Task: estimate the LAK on r2SCAN+rVV10 geometries result for 2H-phase MoS2 (P63/mmc) with 2.08% N-for-S substitution (dopant concentration 7.7×10²⁰ cm⁻³) (bulk layered structure, periodically repeated neutral impurities, r2SCAN+rVV10 lattice of the pure host, spin-orbit coupling not included) (remark: the same calculation in HSE06 missed its lab check).
Answer: optical (conductivity) effective mass of holes in the c direction (undoped host, RBA, same carrier density) 1.05 m0 and optical mass m*_opt normal to c (undoped host, rigid bands, same hole concentration) 0.781 m0

Q: What does RPBE//rev-vdW-DF2 give for SiHCl3 on silicon-terminated tetragonal MoSi2(112) with a pre-existing N(CH3)2 coverage of 4.0 per nm² (surface cell area 1.24 nm²) (remark: the same calculation in rev-vdW-DF2 missed its lab check on clean surfaces)?
A: The E_ads (negative if bound) is 0.20 eV and the change in adsorbate binding energy from the clean surface (positive = weakened, negative = strengthened) is -0.03 eV.

Task: estimate the optB88-vdW//rev-vdW-DF2 result for the reaction Hf(N(CH3)2)3(NH)* + H* → Hf(N(CH3)2)2(NH)* + HN(CH3)2* on Hf/N-terminated HfN(100) (remark: the same calculation in rev-vdW-DF2 missed its lab check; a much lower path may exist).
Answer: activation energy relative to the separately adsorbed reactants 2.33 eV

Q: What does PBE0-D3(BJ)/SMD//B3LYP-D4 with 12 explicit outer waters give for the aqueous half-reaction [TiOF4]²⁻ + H2O + H⁺ + e⁻ ⇌ [TiF4(OH)(H2O)]²⁻ (remark: the method's mean absolute error on like measurements is 0.19 V)?
A: The E° vs SHE is -0.31 V.

Q: What does HSE06 on r2SCAN geometries give for a Ga atom (bonded to 4 O; to 5 O without the defect; 1.95 Å from the defect) at an O vacancy (charge +2; the missing O was bonded to 2 Ga and 1 Zn; nearest metals Ga at 1.9 Å, Zn at 2.0 Å, Ga at 2.7 Å, Ga at 3.3 Å and Zn at 3.4 Å) in amorphous Ga-Zn oxide (Ga:Zn = 1:1) (remark: such values missed their lab check; a learned potential made the glass)?
A: The quadrupole interaction constant C_Q of the ⁷¹Ga nucleus is -23.0 MHz.

Task: estimate the PBE0-D3(BJ)//ωB97X-D3(BJ) result for the reactant complex of the gas-phase abstraction Ir(acac)3 + OH → Ir(CH3C(O)CHC(CH2)O)(acac)2 + H2O (doublet; acac: acetylacetonate) (remark: not checked against measurements).
Answer: ΔH(298 K) relative to separated reactants -44.7 kJ/mol

Task: estimate the harmonic transition-state theory on optB88-vdW//rev-vdW-DF2 result for BH2OC(CH3)(CHC(CH3)(O))* → acac* + BH2* on Ni(111) (acac: acetylacetonate) (remark: the same calculation in rev-vdW-DF2 missed its lab check on barriers; a lower, chelated state may have been missed).
Answer: log10 of the forward rate constant in s⁻¹ at 200 °C 5.2, log10 of the forward rate constant in s⁻¹ at 300 °C 6.6 and log10 of the forward rate constant in s⁻¹ at 400 °C 7.7

Q: What does rev-vdW-DF2 with HSE06 band edges give for a tin-for-arsenic substitution in cubic InAl3As4 (P-43m, cubic) (chemically ordered alloy, elemental reservoirs (Δμi = 0 for all species)) (remark: not checked against measurements)?
A: The formation energy with the Fermi level at midgap is 1.99 eV and the defect charge state q (EF at midgap) is -1 e.